Calculated properties

SbAsSe3 in Pnma, (001) surface by r²SCAN+rVV10 -> EA (semi-local DFT) 4.50 eV, E<sub>vac</sub> − E<sub>VBM</sub> (semilocal DFT) 5.12 eV
rhombohedral CdAlSbSe(11-20) surface in R3m by r²SCAN+rVV10 -> EA (semi-local DFT) 4.21 eV, E<sub>vac</sub> − E<sub>VBM</sub> (semilocal DFT) 5.18 eV
tetragonal AgIn<sub>3</sub>As<sub>2</sub>Te<sub>2</sub>(001) surface in P-4m2 by r²SCAN+rVV10 -> EA (semi-local DFT) 4.68 eV, E<sub>vac</sub> − E<sub>VBM</sub> (semilocal DFT) 4.85 eV
tetragonal Sr<sub>3</sub>Er<sub>2</sub>O<sub>5</sub>Cl<sub>2</sub>(001) surface in I4/mmm by r2SCAN (remark: 4f levels left out) -> EA (semi-local DFT) 2.08 eV, E<sub>vac</sub> − E<sub>VBM</sub> (semilocal DFT) 6.14 eV
Rb2SnAs2Se6 in P-3, (0001) surface by r²SCAN+rVV10 -> EA (semi-local DFT) 3.01 eV, E<sub>vac</sub> − E<sub>VBM</sub> (semilocal DFT) 3.87 eV
trigonal ordered Hg<sub>0.8</sub>Cd<sub>0.2</sub>S(11-20) surface in P3m1 by r²SCAN+rVV10 -> EA (semi-local DFT) 5.27 eV, E<sub>vac</sub> − E<sub>VBM</sub> (semilocal DFT) 5.36 eV
InSiTe3 in P-31m, (0001) surface by r²SCAN+rVV10 -> EA (semi-local DFT) 4.72 eV, E<sub>vac</sub> − E<sub>VBM</sub> (semilocal DFT) 5.36 eV
monoclinic AgHgSbSe<sub>2</sub>(101) surface in P2<sub>1</sub>/m by r²SCAN+rVV10 (remark: the crystal distorts in a learned potential) -> EA (semi-local DFT) 4.03 eV, E<sub>vac</sub> − E<sub>VBM</sub> (semilocal DFT) 4.32 eV
monoclinic LaSc<sub>3</sub>Te<sub>6</sub>(30-1) surface in P2<sub>1</sub>/m by r²SCAN+rVV10 -> EA (semi-local DFT) 5.01 eV, E<sub>vac</sub> − E<sub>VBM</sub> (semilocal DFT) 5.23 eV
tetragonal K<sub>2</sub>HgO<sub>2</sub>(110) surface in I4/mmm by r²SCAN+rVV10 -> EA (semi-local DFT) 1.97 eV, E<sub>vac</sub> − E<sub>VBM</sub> (semilocal DFT) 4.36 eV
KZn(HPO4)(H2PO4)·H2O(001) surface in No. 2 by r²SCAN+rVV10 (remark: about 2.2 eV less on a face of like energy) -> EA (semi-local DFT) 2.46 eV, E<sub>vac</sub> − E<sub>VBM</sub> (semilocal DFT) 7.67 eV
MgCdGe2P4 in I-4, (110) surface by r²SCAN+rVV10 -> EA (semi-local DFT) 3.80 eV, E<sub>vac</sub> − E<sub>VBM</sub> (semilocal DFT) 5.51 eV
weberite Ca<sub>2</sub>Sb<sub>2</sub>O<sub>7</sub>(110) surface by r2SCAN -> EA (semi-local DFT) 4.37 eV, E<sub>vac</sub> − E<sub>VBM</sub> (semilocal DFT) 7.18 eV
gamma-Ca<sub>3</sub>(PO<sub>4</sub>)<sub>2</sub>(0001) surface by r²SCAN+rVV10 (remark: about 3.2 eV more on a face of like energy) -> EA (semi-local DFT) -1.48 eV, E<sub>vac</sub> − E<sub>VBM</sub> (semilocal DFT) 4.84 eV
CdZnSi2As4 in I-4, (110) surface by r2SCAN -> EA (semi-local DFT) 3.92 eV, E<sub>vac</sub> − E<sub>VBM</sub> (semilocal DFT) 5.22 eV
anti-K2NiF4-type Ca<sub>4</sub>Sb<sub>2</sub>O(001) surface by r2SCAN -> EA (semi-local DFT) 2.71 eV, E<sub>vac</sub> − E<sub>VBM</sub> (semilocal DFT) 3.99 eV